DFT results

At the r2SCAN level, a neutral N vacancy (site 1 of 4) in trigonal Ga3N2P (P3m1) (36 atoms per supercell, pure elements as reference) (remark: doubtful: it includes the strain energy of another functional's geometry) shows a defect formation enthalpy ΔHf of 2.5 eV.

According to PET-OMat-S (machine-learned potential), a neutral Ge-on-Mg antisite in antifluorite Mg2Ge (Fm-3m) (24-atom cell, Mg-rich) has a defect formation enthalpy ΔHf of 2.0 eV.

According to r2SCAN, a neutral O vacancy (next to 2 Ge and 1 Sn) in orthorhombic ordered Sn0.5Ge0.5O2 (Pnc2) (24 atoms per supercell, pure elements as reference) (remark: doubtful: it includes the strain energy of another functional's geometry) has a defect formation enthalpy ΔHf of 4.6 eV.

According to PET-OMat-S+D3(BJ) (machine-learned potential), a neutral Zn vacancy in Li4Zn4As3P (P-43m) (24-atom cell, from the pure elements) has a defect formation enthalpy ΔHf of 2.2 eV.

According to RPBE, a neutral N vacancy in nitratine (nitrate of soda) (30 atoms per supercell, pure elements as reference) (remark: doubtful: it includes the strain energy of another functional's geometry) has a defect formation enthalpy ΔHf of 2.5 eV.

At the MACE-MPA-0 (machine-learned potential) level, a neutral O vacancy in tetragonal LaOI (lanthanum oxide iodide) (P4/nmm) (24 atoms per supercell, pure elements as reference) shows a defect formation enthalpy ΔHf of 6.8 eV.

At the PET-OMat-S (machine-learned potential) level, a neutral N vacancy in rhombohedral TaW2N3 (R32) (24 atoms per supercell, pure elements as reference) shows a defect formation enthalpy ΔHf of 1.6 eV.

At the PBE level, a neutral Hf vacancy in rhombohedral HfTaC2 (R-3m) (28 atoms per supercell, pure elements as reference) shows a defect formation enthalpy ΔHf of 5.9 eV.

At the PBE level, a neutral Ni vacancy in RuCoNi2Si8 (P4/mmm) (24-atom cell, from the pure elements) shows a defect formation enthalpy ΔHf of 2.2 eV.

At the PBE level, a neutral Zr vacancy in hexagonal ordered Hf0.5Zr0.5N (P-6m2) (36 atoms per supercell, pure elements as reference) (remark: doubtful: it includes the strain energy of another functional's geometry) shows a defect formation enthalpy ΔHf of 3.7 eV.

According to optB88-vdW, a neutral Ga vacancy in monoclinic ordered In0.75Ga0.25N (Pm) (32 atoms per supercell, pure elements as reference) (remark: doubtful: it includes the strain energy of another functional's geometry) has a defect formation enthalpy ΔHf of 7.0 eV.

At the PBEsol level, a neutral Ge vacancy in GeSi2O6 (C2) (36-atom cell, from the pure elements) (remark: doubtful: it includes the strain energy of another functional's geometry) shows a defect formation enthalpy ΔHf of 13.0 eV.

According to SCAN, a neutral C interstitial in Ti3CN2 (P-3m1) (24-atom cell, from the pure elements) (remark: doubtful: it includes the strain energy of another functional's geometry) has a defect formation enthalpy ΔHf of 6.3 eV.

According to SevenNet-l3i5 (machine-learned potential), a neutral Ga vacancy (site 1 of 3) in Ga3Al3NAs5 (Pmm2) (24-atom cell, from the pure elements) has a defect formation enthalpy ΔHf of 2.1 eV.

According to AM05, neutral antisite Ge on the Ga sublattice (6-fold site) in monoclinic GaAlGeO5 (Pc) (32 atoms per supercell, pure elements as reference) (remark: doubtful: it includes the strain energy of another functional's geometry) has a defect formation enthalpy ΔHf of 2.4 eV.

At the PBEsol level, neutral antisite Hg on the Zn sublattice in trigonal Hg2ZnS2Se (P3m1) (24 atoms per supercell, pure elements as reference) (remark: doubtful: it includes the strain energy of another functional's geometry) shows a defect formation enthalpy ΔHf of 0.6 eV.

At the PBE level, neutral Cu at an interstitial site in orthorhombic ordered In0.6Al0.4P (Imm2) (30 atoms per supercell, pure elements as reference) (remark: doubtful: it includes the strain energy of another functional's geometry) shows a defect formation enthalpy ΔHf of 2.2 eV.

According to WC, a neutral P vacancy in monoclinic LiNiP2O7 (C2) (33 atoms per supercell, pure elements as reference) (remark: doubtful: it includes the strain energy of another functional's geometry) has a defect formation enthalpy ΔHf of 9.5 eV.

At the LDA level, neutral antisite Zr on the Ge sublattice (site 2 of 2) in tetragonal ordered Hf0.5Zr0.5GeO4 (I-4) (24 atoms per supercell, pure elements as reference) (remark: doubtful: it includes the strain energy of another functional's geometry) shows a defect formation enthalpy ΔHf of -5.3 eV.

At the rev-vdW-DF2 level, a neutral Zr interstitial in HfZrSe4 (P-3m1) (24-atom cell, from the pure elements) (remark: doubtful: it includes the strain energy of another functional's geometry) shows a defect formation enthalpy ΔHf of -1.2 eV.

At the PET-OMat-S (machine-learned potential) level, neutral antisite Te on the Pt sublattice in 1T-platinum ditelluride (in the tellurium-rich limit, using a cell of 27 atoms) (remark: doubtful: it includes the strain energy of another functional's geometry) shows a defect formation enthalpy ΔHf of 1.2 eV.

According to PBE, a neutral S vacancy in rhombohedral ordered Cd0.5Mg0.5S0.5Se0.5 (R3m) (28 atoms per supercell, pure elements as reference) has a defect formation enthalpy ΔHf of 3.0 eV.

According to PBEsol, a neutral Ge interstitial in Ge3Si3N8 (R3) (28-atom cell, from the pure elements) has a defect formation enthalpy ΔHf of 8.1 eV.

At the PET-OMAD-S (machine-learned potential) level, a neutral Zr vacancy (site 2 of 2) in HfZr3C4 (P4/mmm) (32-atom cell, from the pure elements) shows a defect formation enthalpy ΔHf of 9.4 eV.

According to TPSS, a neutral Ge vacancy (site 1 of 7) in trigonal ordered Ge0.875Si0.125 (P3m1) (in the silicon-rich limit, using a cell of 32 atoms) (remark: doubtful: it includes the strain energy of another functional's geometry) has a defect formation enthalpy ΔHf of 2.3 eV.

At the PBEsol level, a neutral O vacancy (site 2 of 2) in rhombohedral AlGaO3 (R32) (40 atoms per supercell, pure elements as reference) shows a defect formation enthalpy ΔHf of 5.1 eV.

At the PBEsol level, neutral antisite Nb on the Sb sublattice in cubic NbFeSb (niobium iron antimonide) (F-43m) (24 atoms per supercell, pure elements as reference) shows a defect formation enthalpy ΔHf of 2.6 eV.

At the LDA level, neutral antisite Se on the S sublattice in rhombohedral ordered CdS0.5Se0.5 (R-3m) (28 atoms per supercell, pure elements as reference) (remark: doubtful: it includes the strain energy of another functional's geometry) shows a defect formation enthalpy ΔHf of 0.2 eV.

According to r²SCAN+D4, a neutral Si interstitial in trigonal BaSi2 (P-3m1) (54-atom cell, Si-rich) (remark: doubtful: it includes the strain energy of another functional's geometry) has a defect formation enthalpy ΔHf of 2.8 eV.

According to vdW-DF2, neutral antisite S on the Mo sublattice in 2H-moly disulfide ((0001) biaxial strain ε = +1%, 24-atom cell, S-rich limit) (remark: doubtful: it includes the strain energy of another functional's geometry) has a defect formation enthalpy ΔHf of 3.4 eV.

At the SevenNet-l3i5 (machine-learned potential) level, a neutral Ba vacancy in Ba2TiSnO6 (Amm2) (30-atom cell, from the pure elements) shows a defect formation enthalpy ΔHf of 8.3 eV.

At the PET-MAD-S 1.6 (machine-learned potential) level, neutral antisite Ge on the Si sublattice (site 1 of 13) in monoclinic GeSi13 (Cm) (in the silicon-rich limit, using a cell of 42 atoms) shows a defect formation enthalpy ΔHf of 0.0 eV.